DFT results

Formula & Space group & Case & Method & Remark & Result \\
\hline
Ca$_{2}$Pt$_{2}$GaSn$_{3}$ & Cm, No. 8 & - & PET-MAD-S 1.6 (machine-learned potential) & - & K$_{0}$ 63 GPa \\
Hf$_{2}$ZrSiC$_{4}$ & P3m1, No. 156 & (11$\bar{2}$0)-oriented surface, 7.0-Å-thick slab & DFT-PBEsol & - & IP 3.74 eV \\
Na$_{2}$PtSe$_{2}$ & Cmc2$_{1}$, No. 36 & - & DFT-PBEsol & - & volume 22.3 Å³ per atom \\
MnSbS$_{2}$Br & C2/m, No. 12 & Cr on the Mn site (next to 4 Br and 2 S), 16.7% Cr substitution & DFT-r2SCAN & - & net spin magnetization integrated over the cell 29 μ_B; largest single-site spin moment (m$_{max}$) 4.472 μ_B \\
Pt$_{7}$SnSb$_{2}$ & I4/mmm, No. 139 & - & DFT-PBEsol & - & second-order elastic constant C$_{33}$ 253.2 GPa; second-order elastic constant C$_{44}$ 65.69 GPa; isotropic Poisson ratio (VRH) 0.352; v$_{L}$ (polycrystal) 4.161 km s⁻¹; polycrystalline shear wave velocity 1.986 km s⁻¹; θ$_{D}$ from the mean sound velocity 254.5 K \\
La$_{2}$FeAlO$_{6}$ & R$\bar{3}$, No. 148 & neutral La-on-Fe antisite, 40-atom supercell & DFT-r2SCAN & not the ground state & average outward displacement of the defect's nearest neighbors 0.227 Å; max. displacement of host atoms 0.321 Å \\
KAuC2 & P4/mmm & - & TPSS & doubtful: it includes the strain energy of another functional's geometry & heat of formation 0.11 eV per atom \\
Mo2VSnS8 & P3m1 & neutral Mo vacancy (site 1 of 2), 36-atom cell, from the pure elements & rVV10 & - & E$_{f}$ 5.12 eV \\
CaYPd$_{4}$Al$_{2}$ & P$\bar{6}$m2, No. 187 & - & DFT-PBEsol & - & volume 18.6 Å³ per atom \\
B5N4P & I-4m2 & C substituting for N (site 2 of 2), 12.5% C & TASK & - & computed HOMO-LUMO gap 0.000 eV \\
lithium chloride (LiCl) & P4$_{2}$/mnm, No. 136 & (001)-oriented surface, 11.8-Å-thick slab & r2SCAN+D4 & - & IP 7.70 eV \\
6H-BTO & - & P on the O site (site 1 of 2), 1 out of 18 & PBEsol+SOC & doubtful & net spin magnetization integrated over the cell 0.207 μ_B; largest single-site spin moment (m$_{max}$) 0.060 μ_B; largest single-atom μ$_{orb}$ (magnitude) 0.000 μ_B \\